Calculations on Ca3Ga4Ge4 (space group #12) with r2SCAN yield a real permittivity ε′ at 633 nm of 10 and an absorptive part ε_2 of the complex permittivity for 633 nm light of 20. Calculations on La3Ir2Pt2Si4 (space group #71) with r2SCAN (remark: metallic, and in good metals electrons carry most of the heat) yield a ratio of bulk to shear moduli (K/G) of 2.31, a longitudinal sound velocity of 4.72 km/s, a transverse elastic wave velocity v_t of 2.47 km/s, an average sound velocity of 2.76 km/s, a T_Debye of 304 K and a minimal lattice thermal conductivity (k_min) of 0.73 W/mK. Calculations on Cu2GaTeS2 (space group #9) with r2SCAN yield a single-crystal elastic constant C46 of -9.9 GPa. Calculations on KCuNpS3 (space group #63) with r2SCAN yield a VBM-referenced center of mass of the occupied Np 5f partial DOS of -0.77 eV, a per-atom electron population of the occupied S(3p) states of 4.7 and a VBM-referenced center of mass of the occupied S 3p partial DOS of -2.69 eV. With r2SCAN, we obtain for Sm3Ir2Si2 (space group Cmcm) an EFG tensor eigenvalue V_zz for Si of -2.70 ×10²¹ V/m² and an EFG asymmetry (Si) of 0.42. Calculations on Rb2CrCl4 (space group #139) with r²SCAN+U+rVV10 yield a mean atoms-in-molecules (AIM) charge on Rb of 0.87 e, a mean atoms-in-molecules (AIM) charge on Cr of 1.38 e and a mean atoms-in-molecules (AIM) charge on Cl of -0.78 e. Calculations on KAgYCl5 (space group #15) with r²SCAN+rVV10 yield a heat of formation of -2.1 eV/atom. Calculations on Ba6N3IBr2 (space group #164) with r²SCAN+rVV10 shifted to the HSE06 gap yield a calculated absorption onset relative to the band gap of 0.52 eV, a threshold energy for direct absorption of 10 per micrometer of 2.96 eV, an α at 589 nm (direct transitions only) of 0.18 per μm and a η_max of an ideal 0.5 μm thick solar cell (direct transitions only) of 12.8 %.